Calculated properties

r2SCAN on HSE06 geometries run on aluminum nitride (AlN), complex formed by Si incorporated on the Al sublattice and Mg incorporated on the Al sublattice, charge +1, spin 1/2, about C1 symmetry, nucleus: N with 3 Al at 1.90 to 1.91 Å and 1 Mg at 2.24 Å, with the most spin finished: CQ(¹⁴N) = 4.16 MHz, Voronoi atomic spin population ρ = 0.540 electrons